Formula, Theory, "Calculated conduction band minimum relative to the small hole polaron level, with any spin-orbit correction to Eg [eV]"
clinopyroxene CaMgGe₂O₆, "derived from HSE06, and from the study of self-trapping (r2SCAN, with the carrier's self-interaction removed), with any spin-orbit correction", 3.13